Simulation summary

clean (010)-oriented NiSi surface (Pnma convention, b shorter than a and c), surface Si atom (bonded to 4 Ni and Si, and to Cr of the adsorbate; 0.2 Å above the adsorbate-free surface's top heavy atom) beside reacted Cr(CO)6 (split into C5CrO5 (on Ni and Si) and CO (on Ni)), adsorbate coverage of 0.89 per nm² | r2SCAN ΔSCF on r2SCAN+rVV10 geometries (remark: its lab check passed, but had no case like this; the thin slab distorts; the surface is metastable, as it has a lower form; other products may be lower) | binding energy E_b of the silicon 2p3/2 level with respect to the Fermi energy after calibration to one experimental line 99.46 eV | Si 2p3/2 core-level shift with respect to the substrate line -0.10 eV | Si 2p3/2 XPS shift due to initial-state effects, measured from the substrate's own peak 0.11 eV | final-state relaxation term in BE(Si 2p3/2) − BE(substrate Si 2p3/2) -0.21 eV
bare β-Si3N4(0001), surface Si atom (bonded to 3 N, and to C of the adsorbate; 0.1 Å below the adsorbate-free surface's top heavy atom) beside reacted CH4 (split into CH3 (on Si) and H (on N)), coverage 0.67 per nm² | PBEsol ΔSCF on r2SCAN+rVV10 geometries (remark: its lab check passed, but had no case like this; the surface is metastable, as it has a lower form; other products may be lower) | Si 2p3/2 core ionization energy (relative to the vacuum level of the surface with no adsorbate, calibrated using one experimental peak) 105.91 eV | Si 2p3/2 core-level shift with respect to the substrate line -0.81 eV
bare CoSi2(111), ending in a Si-Co-Si trilayer, surface Si atom (bonded to 3 Co and Si, and to N of the adsorbate; 0.1 Å above the adsorbate-free surface's top heavy atom) beside reacted SiH3(NEt2) (split into C4H12NSi (on Co and Si) and H (on Co and Si)), coverage 0.91 per nm² | PBEsol ΔSCF on r2SCAN+rVV10 geometries (remark: its lab check passed, but had no case like this; other products may be lower) | binding energy E_b of the silicon 2p3/2 level with respect to the Fermi energy after calibration to one experimental line 99.69 eV | Si 2p3/2 core-level shift with respect to the substrate line 0.12 eV
bare Si(100) in the p(2×2) buckled-dimer reconstruction, Si atom (bonded to 3 C and N) of intact adsorbed SiMe3(NMe2), adsorbate coverage of 0.85 per nm² | HSE06 ΔSCF on r2SCAN+rVV10 geometries (remark: its lab check passed, but had no case like this) | Si 2p3/2 core ionization energy (relative to the vacuum level of the surface with no adsorbate, calibrated using one experimental peak) 106.70 eV | Si 2p3/2 core-level shift with respect to the substrate line 2.40 eV